{"compound": "NiBi12O20", "space_group": "C2, No. 5", "method": "HSE06", "computed band gap [eV]": 0.6}
{"compound": "In2PtPdCa", "space_group": "P4/nmm, No. 129", "method": "r2SCAN", "electrons per atom (filled shells, Pd 4d)": 9.4, "band centre from the Fermi level (filled shells, Pd 4d) [eV]": -3.03, "electrons per atom (filled shells, Pt 5d)": 9.2, "band centre from the Fermi level (filled shells, Pt 5d) [eV]": -3.26, "electrons per atom (filled shells, In 5s)": 1.3, "band centre from the Fermi level (filled shells, In 5s) [eV]": -5.87}
{"compound": "Al6Ru5Ge", "space_group": "Immm, No. 71", "method": "r2SCAN", "formation energy [eV per atom]": -0.6}
{"compound": "Ga4Zn7Ag", "space_group": "P-3m1, No. 164", "method": "r2SCAN", "unscreened plasma energy of free electrons [eV]": 8.55, "least unscreened plasma energy over polarisations [eV]": 6.40, "lowest plasmon [eV]": 12.39, "plasmonic quality −ε1/ε2 at 633 nm": 1.6, "sunlight absorbed by an opaque piece [%]": 14, "daylight through a 10 nm film [%]": 12}